Simulation summary

A defect pair of a Ga-on-As antisite and Zn incorporated on the Ga sublattice in zinc blende gallium(III) arsenide (charge 0, spin 1/2, about Cs symmetry, nucleus: As with 4 Ga at 2.45 to 2.46 Å, 4.02 Å from the atom with the most spin, mean of 2 alike) was studied in r2SCAN on HSE06 geometries (remark: probably depends on the cell's size; the sign means little, as η is near 1), where its quadrupole coupling constant e²qQ/h of ⁷⁵As equals 16.8 MHz.